Calculated properties

PBEsol+DMFT run on Mo2Si in P-31m finished: maximum long-time d-shell magnetic moment in the paramagnetic phase = 0.076 μB, largest instantaneous d-shell magnetic moment = 1.758 μB, quasiparticle mass renormalisation = 1.104
PBEsol+DMFT run on MnAs4 in P-1 finished: maximum long-time d-shell magnetic moment in the paramagnetic phase = 0.382 μB, largest instantaneous d-shell magnetic moment = 1.840 μB, quasiparticle mass renormalisation = 1.384